At the rev-vdW-DF2 level, CH3CHOH/Ru(0001) precovered with p-cymene at a density of 0.6 nm⁻² (1.59 nm² cell, cymene: p-cymene) shows a minimum adsorbate–surface C–Ru distance of 2.14 angstrom, a minimum adsorbate–surface O–Ru distance of 2.25 angstrom, a longest C-H bond length in the adsorbate of 1.11 angstrom, a C–C bond length in the adsorbate of 1.51 angstrom, a C–O bond distance in the adsorbate of 1.49 angstrom and an O–H bond distance in the adsorbate of 0.99 angstrom.